We ran r2SCAN+rVV10 on an unsupported (101) nanosheet comprising 8 cationic layers of orthorhombic Pca21-ZrO$_2$ (polar axis c, with 3 H2O taken up on each face and 1 × (H⁺ taken off on the positive face and H⁺ added on the negative face) per 37 Å² cell) (remark: not checked against measurements) and found that its surface energy (mean of both faces, relative to the crystal and free H2O at 0 K) is -0.11 J/m2, its energy relative to the bulk monoclinic (P21/c) phase and free H2O at 0 K is 4.2 meV per cation, its energy of the crystal that it was cut from relative to the bulk monoclinic (P21/c) phase is 34.8 meV per cation and its energy change from the bare film (per cell, taking up H2O, negative if favorable) is -10.409 eV. We ran r2SCAN on r2SCAN+rVV10 geometries on a substrate-free ultrathin HfO$_2$ film (polar orthorhombic Pmn21 parent phase, (110) orientation, 3 cation layers) (indexed on a 3.4 × 5.1 × 3.8 Å cell, bare) (remark: not checked against measurements) and found that its surface energy (mean of both faces) is 1.41 J/m2, its energy relative to the bulk monoclinic (P21/c) phase is 811.1 meV per cation, its energy of the crystal that it was cut from relative to the bulk monoclinic (P21/c) phase is 125.0 meV per cation and its magnitude of the difference between its faces' vacuum levels is 0.00 eV.